First-principles data

diffusion of the interstitial B along the (211) twin boundary in C11b MoSi2 | DFT (r2SCAN) (remark: not checked against measurements; some host atoms leave their sites in the lowest form) | energy change on moving the defect from bulk MoSi2 to the boundary (negative if energetically favourable) -1.20 eV
diffusion of the Si self-interstitial along the coincidence interface of tetragonal MoSi2(110) with Ta-terminated WC-type TaN(0001), 4:9 heterointerface supercell, azimuthal angle 0.1°, misfit strain of 2.8% and 2.5% accommodated in TaN | DFT (r2SCAN) (remark: this method missed its lab check; an idealized interface) | energy change on moving the defect from bulk MoSi2 to the boundary (negative if energetically favourable) -1.94 eV
diffusion of the Mo self-interstitial along the coincidence interface of tetragonal MoSi2(110) with Ti-terminated TiN(111), 4:9 heterointerface supercell, azimuthal angle 0.1°, misfit strain of 0.9% and 0.6% accommodated in TiN | DFT (PBEsol) (remark: the same calculation in r2SCAN missed its lab check; an idealized interface; may depend on the cell's width; the defect's lowest form includes an antisite, and might come apart) | energy change on moving the defect from bulk MoSi2 to the boundary (negative if energetically favourable) -2.89 eV
diffusion of the Mo vacancy along the coincidence interface of tetragonal MoSi2(110) with Ti(0001), matched at 4:9 surface cells, rotated by 0.1°, Ti strained by 2.8% and 2.5% | RPBE (remark: the same calculation in r2SCAN missed its lab check; an idealized interface; metastable, as the host can rebuild around the defect) | energy change on moving the defect from bulk MoSi2 to the boundary (negative if energetically favourable) -2.25 eV